Formula, Space group, Case, Theory, CBM depth below vacuum [eV]
KC6O3NH2Cl2(001) surface, "P-1, No. 2", "Cl termination above H, from the bulk band edges", HSE, 3.74
BeSiAsP(110) surface, "Cc, No. 9", "half a plane of As termination above Be, from the bulk band edges", HSE, 3.60
thiospinel CoRh2S4, Fd-3m, "(100) surface, ending in 2 S over 2 Rh, from the bulk band edges", HSE, 5.55
CuMg2V2O8(001) surface, "P2_1/c, No. 14", "O (out of VO) termination above O, V (out of VO) and Mg, from the bulk band edges", HSE, 5.60
Ca2V2O7(110) surface, "C2/m, No. 12", "2 O termination above Ca, from the bulk band edges", HSE, 3.15
Ba3Ta2VO9, P-3m1, "(01-12) surface, ending in half a plane of O over BaTaO, from the bulk band edges", r2SCAN+U, 1.67
Pb3SnTe4(210) surface, "Pm-3m, No. 221", "PbSnTe2 termination above Pb2Te2, from the bulk band edges", r2SCAN+rVV10, 3.82
inverse perovskite Ba3GeO(001) surface, "Pnma, No. 62", "2 Ba termination above Ba, from the bulk band edges", HSE, 1.21